compound  space group  method  result
LiTaSiO$_{5}$  No. 15  r2SCAN meta-GGA  density ρ 5.14 g/cm³; energy above the convex hull of competing phases 6 meV atom⁻¹; energy of cohesion 6.53 eV per atom
CaBi$_{2}$Te$_{4}$  No. 166  rev-vdW-DF2  density ρ 6.58 g/cm³; energy above the convex hull of competing phases 25 meV atom⁻¹
K$_{2}$CrS$_{2}$F$_{4}$  No. 12  r²SCAN+rVV10  V/N 17.8 Å³/atom
NaMgPtH6  F-43m  r2SCAN meta-GGA  density ρ 5.18 g/cm³; energy of cohesion 2.74 eV per atom; density of states at the Fermi level 0.19 per eV per atom